DFT results

vdW-DF3-opt1 predicts that Mo2Re2S7Te in Pm (remark: doubtful: it includes the strain energy of another functional's geometry) has a ΔEf of -0.67 eV atom⁻¹.
HSE06+D3 gives C6H12N2PdS4 in P-1 (at 4.5 GPa) a calculated Eg (direct) of 3.439 eV.
DFT-HSE06 gives PtMo2Se2Te4 in P-6m2 (+1% biaxial strain in the (0001) plane) a calculated energy gap of 0.00 eV.
revM06 predicts that KNbS3 in Amm2 (remark: doubtful: the step to a band edge, which was taken from another method's bands, may not hold here) has a calculated energy gap of 2.02 eV.